When cubic aluminum nitride (space group F-43m) (external pressure of 6 GPa) is calculated with SCAN+rVV10, the electron effective mass is 0.37 electron masses.

When NiAs-type barium oxide (space group P6_3/mmc) is calculated with GLLB-SC, the electron effective mass is 0.56 electron masses. In the lab, BaO (phase not stated) shows an electron mass of 0.59 m_e (600 K, Hall mobility).

When AtBr2Cl (space group Cmc2_1) is calculated with TASK, the electron effective mass is 0.77 electron masses.

When anti-K2NiF4-type K4OBr2 (+3% strain applied along the [110] axis) is calculated with vdW-DF-cx, the electron effective mass is 0.40 electron masses.

We ran r²SCAN+D3(BJ) on C2H5N11O2 (space group P-1) (external pressure of 1.5 GPa) (remark: doubtful) and found that its electron effective mass is 8.19 electron masses.

When K4ThO4 (space group C2/m) is calculated with hybrid DFT (HSE06), the electron effective mass is 0.74 electron masses.

When C6H3I3 (space group P2_12_12_1) (external pressure of 6 GPa) is calculated with DFT (r2SCAN), the electron effective mass is 0.99 electron masses.

We ran r²SCAN+SOC on fergusonite LuNbO4 (space group C2/c) (-1% uniaxial strain along [010]) and found that its electron effective mass is 1.82 electron masses.

We ran DFT (LDA) on InScB2N4 (space group P3m1) and found that its electron effective mass is 0.48 electron masses.

When CH4 (methane) (space group I-43m) (external pressure of 0.5 GPa) is calculated with r²SCAN+D3(BJ), the electron effective mass is 0.63 electron masses.

We ran DFT (PBEsol) on the potassium gallium lead sulfide KGaPbS4 (space group I-4) (at the lattice parameters of KGaSnS4) and found that its electron effective mass is 0.58 electron masses.

When tetragonal calcium titanate (space group I4/mcm) (-1.5% strain applied along the [110] axis) is calculated with r²SCAN+D3(BJ) (remark: doubtful), the electron effective mass is 0.89 electron masses.

We ran rev-vdW-DF2 on Ga2SnSi3O11 (space group P1) (at the lattice parameters of Al2SnSi3O11) and found that its electron effective mass is 0.58 electron masses.

When the cesium rubidium selenide Cs3RbSe2 (space group I-42d) is calculated with DFT (PBEsol), the electron effective mass is 0.32 electron masses.

We ran WC on 8H-silicon carbide (under biaxial strain of -2.4% in the (11-20) plane) and found that its electron effective mass is 0.38 electron masses. When unstrained SiC (phase not stated) is measured, the electron mass is 0.6 m_e.

When the zirconium titanium nickel silicide ZrTiNi2Si2 (space group R3m) is calculated with DFT (PBEsol), the electron effective mass is 0.75 electron masses.